Formula & Symmetry & System & Method & Mean distance to the nearest neighbour [Å] & Shortest distance from Al to its first shell of neighbours [Å] & Longest distance from Al to its first shell of neighbours [Å] \\
\hline
TiNbMoAl & No. 99 & +3.6% shear strain between [001] and [110] & r²SCAN & 2.693 & 2.775 & 3.268 \\